{"compound": "amorphous In-Ga-O with In:Ga = 2:1", "system": "O atom (bonded to 3 In and 1 Ga; 3.93 Å from the defect) at an O vacancy (charge 0; the missing O was bonded to 4 In; nearest metals In at 1.7 Å, In at 1.9 Å, In at 2.3 Å, In at 2.4 Å and Ga at 3.5 Å)", "method": "r²SCAN", "remark": "such values missed their lab check; a learned potential made the glass; it may ionize in a larger cell", "electric quadrupole coupling constant C_Q of the O-17 nucleus [MHz]": -2.31, "EFG asymmetry parameter η": 0.50}
{"compound": "amorphous oxide with a metal composition of In:Ga:Zn = 1:3:6", "system": "O atom (bonded to 2 Ga and 1 Zn; 2.91 Å from the defect) at interstitial H (charge +1; as a hydroxyl; nearest metals Zn at 2.3 Å, Zn at 2.4 Å, Ga at 2.5 Å, Zn at 2.6 Å and Ga at 2.7 Å)", "method": "LAK on r2SCAN geometries", "remark": "such values missed their lab check; a learned potential made the glass", "electric quadrupole coupling constant C_Q of the O-17 nucleus [MHz]": 4.45}
{"compound": "amorphous oxide with a metal composition of In:Ga:Zn = 1:2:1", "system": "O atom (bonded to 1 In and 2 Ga; 3.77 Å from the defect) at interstitial H (charge -1; as a hydroxyl; nearest metals Ga at 2.3 Å, Ga at 2.4 Å, In at 2.5 Å, Ga at 2.6 Å and In at 2.9 Å)", "method": "HSE06 on r2SCAN geometries", "remark": "such values missed their lab check; a learned potential made the glass; metals trap two of the electrons, and in HSE06 such forms are almost never as stable as charge +1; includes a lasting rearrangement of the glass", "electric quadrupole coupling constant C_Q of the O-17 nucleus [MHz]": 5.35}
{"compound": "amorphous oxide with a metal composition of In:Ga:Zn = 10:1:1", "system": "O atom (neighbours Ga at 1.88 Å (which has 3 O), In at 2.10 Å (5 O), In at 2.14 Å (5 O); 2.59 Å from the defect) at an O vacancy with one H 2.7 Å away (charge -1; as H on metal; the missing O was bonded to 3 In; the metals nearest to the vacant site are Ga at 1.6 Å, In at 2.1 Å, In at 2.1 Å, In at 2.2 Å and In at 3.9 Å)", "method": "LAK on r2SCAN geometries", "remark": "such values missed their lab check; a learned potential made the glass; it may ionize in a larger cell; metals trap two of the electrons, and in HSE06 such forms are almost never as stable as charge +1", "electric quadrupole coupling constant C_Q of the O-17 nucleus [MHz]": 4.32, "EFG asymmetry parameter η": 0.88}
{"compound": "amorphous Ga-Zn oxide (Ga:Zn = 5:1)", "system": "O atom (bonded to 3 Ga at 1.80 to 2.12 Å), defect-free, quenched sample 7", "method": "LAK on r2SCAN geometries", "remark": "such values missed their lab check; a learned potential made the glass", "electric quadrupole coupling constant C_Q of the O-17 nucleus [MHz]": 4.36}
{"compound": "amorphous In-Ga-Zn oxide (In:Ga:Zn = 2:1:2)", "system": "O atom (bonded to 1 In and 3 Zn; 2.66 Å from the defect) at an O vacancy (charge +2; the missing O was bonded to 2 In and 1 Zn; nearest metals In at 1.7 Å, In at 2.4 Å, Zn at 2.8 Å, Ga at 3.1 Å and Zn at 3.5 Å)", "method": "r²SCAN", "remark": "such values missed their lab check; a learned potential made the glass", "electric quadrupole coupling constant C_Q of the O-17 nucleus [MHz]": -2.40, "EFG asymmetry parameter η": 0.71}
{"compound": "amorphous oxide with a metal composition of In:Ga:Zn = 5:1:6", "system": "O atom (bonded to 1 In and 2 Zn at 1.88 to 2.12 Å), defect-free, quenched sample 6", "method": "r2SCAN with semicore states", "remark": "such values missed their lab check; a learned potential made the glass", "electric quadrupole coupling constant C_Q of the O-17 nucleus [MHz]": 3.46}
{"compound": "amorphous In-Ga-Zn oxide (In:Ga:Zn = 1:4:1)", "system": "O atom (bonded to 1 In, 2 Ga and 1 Zn; 2.91 Å from the defect) at interstitial H (charge -1; as H on metal; nearest metals Ga at 1.6 Å, Zn at 2.4 Å, Ga at 2.8 Å, Zn at 2.9 Å and Ga at 3.0 Å)", "method": "r²SCAN", "remark": "such values missed their lab check; a learned potential made the glass; usually not the lowest form at this charge", "electric quadrupole coupling constant C_Q of the O-17 nucleus [MHz]": 3.50, "EFG asymmetry parameter η": 0.17}